SrIr2GaSi (P4/nmm), (100) surface, ending in SrIr2GaSi over SrIr2GaSi by r²SCAN => WF 3.75 eV
ZrFe₆Ge₆ (P6/mmm), (101̄0) face, terminated by ZrFe₂Ge₂ over 2 Ge by r²SCAN => WF 4.10 eV
YMnRuSi₂ (I4̄m2), (001) face, terminated by half a layer of Y over Si by r²SCAN => WF 2.87 eV
CsCl-type LiHg, (100) face, terminated by half a layer of Li over Hg by r²SCAN => WF 2.85 eV
CaRh₃B₂ (P6/mmm), (101̄0) face, terminated by B over 2 Rh by r²SCAN => WF 5.19 eV
TbMnSi (P4/nmm), (102) surface, ending in Si over Tb and Mn by r²SCAN => WF 3.80 eV
SrPdPtBi2 (P21/m), (010) surface, ending in SrPdPtBi2 over SrPdPtBi2 by r2SCAN+rVV10 => WF 3.94 eV
SrLaO₂(O₂) (Cm), (111̄) face, terminated by O over O and SrLa by r²SCAN => WF 5.03 eV